Computed values

We ran HSEsol on the (100) facet of orthorhombic CoCrAs2 (space group Pmn21) (slab thickness = 3.5 Å) and found that its DOS within ~0.4 eV of EF is 0.272 states/eV per atom, its spin polarisation in the vicinity of the Fermi level is 57.17 % and its largest single-site spin moment (m_max) is 3.242 Bohr magnetons.
We ran LDA on the neutral point defect Va_Si (site 5 of 7) in triclinic Si7C4Ge3 (space group P1) (28-atom simulation cell) and found that its DOS within ~0.4 eV of EF is 0.154 states/eV per atom.
When neutral antisite vanadium on the silicon sublattice (next to 8 Mo and 2 Si) in monoclinic TaVMo8Si6 (space group C2) (32-atom simulation cell) is calculated with MS-B86bl, the DOS within ~0.4 eV of EF is 0.668 states/eV per atom.
When the neutral point defect La_Cu in orthorhombic La5PdCu2 (space group Fmmm) (32-atom simulation cell) is calculated with PBEsol, the DOS within ~0.4 eV of EF is 1.167 states/eV per atom.